DFT results

When orthorhombic Ga8S8Te3Se (space group No. 25) is calculated with r²SCAN+D3(BJ) (remark: doubtful: it includes the strain energy of another functional's geometry), the enthalpy of mixing ΔH_mix from the I41md end members Ga2S2Te and Ga2S2Se is 2.001 meV atom⁻¹.